formula & symmetry & theory & result \\
\hline
tetragonal EuBa$_{3}$Br$_{8}$ & I4/mmm & r²SCAN+rVV10 & zz component of the Eu electric-field-gradient tensor in its principal axis system 0.022 ×10²¹ V/m²; Eu quadrupolar asymmetry parameter η$_{Q}$ 0.00; Eu quadrupolar coupling constant C$_{Q}$ (absolute value) 0.488 MHz; highest Eu NQR frequency 0.146 MHz; zz component of the Br electric-field-gradient tensor in its principal axis system 2.33 ×10²¹ V/m²; Br quadrupolar asymmetry parameter η$_{Q}$ 0.14 \\
orthorhombic PdRhMg$_{4}$La$_{2}$ & Amm2 & r2SCAN & (ρλ)_max (worst transport axis) 33.2 ×10⁻¹⁶ Ω m² \\